DFT results

Task: estimate the LAK ΔSCF on r²SCAN geometries result for an O atom (neighbours Ga at 1.84 Å (which has 4 O), Zn at 1.98 Å (4 O), In at 2.11 Å (5 O); 3.14 Å from the defect) at an O vacancy (charge +2; the missing O was bonded to 2 In and 1 Ga; nearest metals In at 2.2 Å, Ga at 2.3 Å, Zn at 2.8 Å and In at 3.3 Å) in amorphous InGaZnO₄ with a low mass density of 4.75 g cm⁻³ (remark: not checked against measurements; a learned potential made the glass; includes a lasting rearrangement of the glass; without the cell's charged background, about 0.2 eV higher per unit of positive charge).
Answer: oxygen 1s core-level binding energy minus its mean value in the film without defects 0.17 eV